First-principles data

the aqueous cleavage of the Si-O bond of Si(OH)F2-OSiH3 (a cluster model of SiO2) by HO2⁻ (keeping its O-O bond) (3 further explicit waters, etchant at 1 mol/L, an alternative to the lowest path found, associative path) was studied in DLPNO-CCSD(T)/CBS//B3LYP-D4 plus ωB97M-V/SMD solvation (remark: this method missed its lab check), where its activation free energy at 25 °C (largest rise from the reactants or any earlier minimum) equals 85.8 kJ/mol.
Within transition-state theory on optB88-vdW//r2SCAN+rVV10, the reaction O-H* + BuCN → O-(BuCN·H)* (BuCN = pentanenitrile) on a-Al2O3 with a surface OH coverage of 7.2 per nm² (1.11 nm² supercell, gas pressure 10 Pa) (remark: r2SCAN+rVV10 missed its lab check on sticking probabilities; a higher saddle may lie on the way; one patch of a glass that a learned potential made; the slab has a lower form) is found to have an Arrhenius activation energy of the reaction from the adsorbed state at 250 °C of 1.22 eV, a log k (base 10, k in s⁻¹) for the surface reaction from the adsorbed state at 250 °C of -0.1, a log10 of the rate constant of the reverse reaction in s⁻¹ at 250 °C of 5.9 and a log10(forward TOF / s⁻¹) at 250 °C, without the back reaction of -2.2.